Computed values

Formula, Symmetry, System, Theory, Result
monoclinic selenium disulfide (SeS₂), "C2, no. 5", "+1.5% strain along [010], no Poisson relaxation", r2SCAN+rVV10, calculated band gap 1.72 eV
orthorhombic ordered Mg₀.₂₅Zn₀.₇₅S₀.₂₅Te₀.₇₅, "Pmm2, no. 25", -, DFT (PBEsol), shear modulus (Hill average) 21.70 GPa; Young's modulus (Hill average) 57.04 GPa; highest zone-centre vibration of the computed cell 329.9 cm⁻¹; energy of mixing from Mg4STe3 and Zn4STe3 in the Pmm2 structure -18.62 meV/atom; Poisson's ratio (Hill average) 0.315; longitudinal speed of sound in a polycrystal 4.022 km/s